Compound  System  Functional  Remark  Surface density of contacts between the film's O and the electrode's Ru [per nm²]  Shortest O(film)–Ru(electrode) distance [angstrom]  Mean separation of film O and electrode Ru atoms in contact across the interface [angstrom]  Surface density of contacts between the film's Zr and the electrode's Ru [per nm²]  Shortest Zr(film)–Ru(electrode) distance [angstrom]  Mean separation of film Zr and electrode Ru atoms in contact across the interface [angstrom]
(111)-oriented polar orthorhombic ZrO2 (space group Pca2_1) between short-circuited (0001)-oriented ruthenium electrodes  6 cation planes thick, hcp Ru strained to fit the film, abrupt single-domain model, polarization counted from cubic fluorite, with 1/2 O removed and 1/2 F added for each outermost cation at its top interface, polarized toward the top interface, at the interface that the polarization points toward  r²SCAN+rVV10  not checked against measurements  4.4  2.02  2.06  30.6  2.84  3.27